Simulation summary

## Ge2SSe [Cm], (010) surface, 3.8 Å film
DFT-PBEsol results
surface energy γ: 0.26 J/m²

## Sc3BiO4Se2 [Amm2]
MACE-MPA-0 (machine-learned potential) results
volume: 16.1 Å^3/atom

## EuGaAl2As [P3m1, no. 156], Fe_Al center (7-fold site), substituted fraction x = 1/12
DFT-PBEsol results
remark: doubtful
DOS near EF (about ±0.4 eV): 0.929 states/eV per atom
electron spin polarization in an energy window around EF: 51.34 %

## Cd4SSe3 [Cm, no. 8]
DFT-PBEsol results
smallest interatomic separation: 2.539 Å

## antiperovskite lithium oxide chloride, N_O center, substituted fraction x = 1/8
DFT-r2SCAN results
ΔE_sub: 6.35 eV

## Ga3NAs2 [P3m1, no. 156], (11-20) face, film 3.7 angstroms in thickness
DFT-PBEsol results
average nearest-neighbor distance ⟨dNN⟩: 2.128 Å
film thickness t from the outermost nuclear positions: 2.804 Å
smallest interatomic separation: 1.867 Å

## BaSnS2 [P21/c, no. 14], Sr_Ba center, substituted fraction x = 1/8
DFT-PBE results
a-axis length: 6.156 Å
lattice parameter b: 12.43 Å
c lattice constant: 6.284 Å
mean dopant–neighbour distance over the 6 closest atoms: 3.088 Å
volume change per atom: -1.173 %

## Tl4In4I3ClBr4 [I4mm, no. 107]
DFT-PBE results
remark: doubtful: the cell and its end members may not have kept one structure
energy of mixing ΔE_mix (reference states: TlInClBr and TlInIBr, both in space group P4mm): 4.070 meV/atom

## WIrO6 [P4/mmm], neutral Ir vacancy, 32-atom cell, from the pure elements
DFT-PBE results
energy of formation: 9.49 eV

## BiSb3Se2Te4 [P1, no. 1], neutral Bi_Sb center (site 1 of 3), 30-atom supercell, referenced to the pure elements
PBE+D3 results
remark: doubtful: it includes the strain energy of another functional's geometry
energy of formation: -0.24 eV

## MgZnSe2 [P3m1, no. 156], (11-20) face, film 8.2 angstroms in thickness
HSE06@PBE results
ionization potential: 6.70 eV

## ZrTiPt2Te8 [P2/m, no. 10]
rSCAN results
DOS near EF (about ±0.4 eV): 0.367 states/eV per atom